Simulation summary

At the r2SCAN+rVV10 level, rhombohedral Cs₃SbSeS₃ in No. 161 shows an average Bader volume of Cs of 38.8 Å3, an average Bader volume of Sb of 20.1 Å3, an average Bader volume of Se of 42.5 Å3 and an average Bader volume of S of 37.5 Å3.

According to DFT (r2SCAN), hexagonal MoNiP in No. 189 has a Re(ε) at 633 nm of 7.4 and an imaginary part of the dielectric function at 633 nm of 20.

At the r2SCAN + SOC level, Mg2HfSnN4 in P2/m shows a spin splitting of the valence band of 0.00 meV, a spin-splitting parameter α of the valence band of 0.00 eV Å, an energy separation of the spin-split conduction bands of 0.00 meV and a conduction band spin splitting parameter α_c of 0.00 eV Å.

At the DFT (r2SCAN) level, monoclinic AgNb(PO₄)₂ in No. 12 shows a DOS effective mass m_d* of the conduction band of 2.3 m0, a conduction band effective density of states N_c at 300 K of 9e+19 per cm³, a CB1–CB2 separation of 0.14 eV, a hole effective mass of 8.5 m0, a density-of-states mass m_d* for holes of 13 m0 and a hole effective density of states (Nv) at 300 K of 1.2e+21 per cm³.

According to r2SCAN shifted to the HSE06 gap, orthorhombic Cu₅PS₄Cl₂ in No. 38 has a long-wavelength limit of the optical refractive index n_∞ of 2.64, an optical dielectric constant of 6.94, a refractive index at a wavelength of 589 nm of 2.86, an optical anisotropy Δn in the long-wavelength limit of 0.084, a birefringence at 589 nm of 0.166 and an optical absorption edge at 1 μm⁻¹ (direct transitions only) of 2.71 eV.

At the DFT (r2SCAN) level, tetragonal Ta₄CoCu in No. 124 shows a L* of 80, a CIELAB a* of -3, a CIELAB b* (+ yellow, − blue) of 2 and a CIE 1976 a,b chroma of 4.

At the DFT (r2SCAN) level, tetragonal SrMnGe in No. 129 shows an in-plane (ab) hole effective mass of 0.24 m0 and a hole effective mass along c of 16 m0.

According to DFT (r2SCAN), tetragonal La₂Ir₃PdAs₄ in No. 115 has a Re(ε) at 633 nm of 1.4 and an imaginary part of the dielectric function at 633 nm of 11.

At the DFT (r2SCAN) level, hexagonal Ag₃Au₃Al₂ in No. 189 shows a nearest-neighbour Au–Al distance of 2.67 Å and a nearest-neighbour Ag–Al distance of 2.89 Å.

At the DFT (r2SCAN) level, rhombohedral Li₂PaNpO₆ in No. 148 shows an in-plane (ab) hole effective mass of 5.7 m0 and a hole effective mass along c of 4.0 m0.

According to DFT (r2SCAN), orthorhombic CuZn₃ in No. 25 has an enthalpy of formation of -0.07 eV atom⁻¹. In the lab, CuZn3 (phase not stated) shows a formation enthalpy of -33.5 kJ/mol, or -0.0867 eV/atom (298 K).

At the r2SCAN+rVV10 level, monoclinic C₁₂H₁₅N₃S₂ in No. 9 shows an elastic constant C46 of 2.9 GPa.